First-principles data

## AgCu3In (0 0 1) (P-1, No. 2), 18.2 Å thin film
DFT-r2SCAN results
remark: doubtful: it includes the strain energy of another functional's geometry
surface energy: 1.0 J/m²

## MgLa2CBi (P4/mmm), Sn substituting for Mg, 1 in 6
HSEsol results
density of states within about 0.4 eV of the Fermi level: 0.327 states/eV per atom

## wurtzite-derived Mg2SbN3 (Cmc21), (110) surface, 10.2 Å film
DFT-HSE06 results
surface energy: 1.8 J/m²

## Mg4BeZnS4Se2 (Amm2, No. 38)
DFT-HSE06 results
remark: doubtful: it includes the strain energy of another functional's geometry
energy of mixing from Mg2ZnS2Se and Mg2BeS2Se in the I4mm structure: 1.562 meV/atom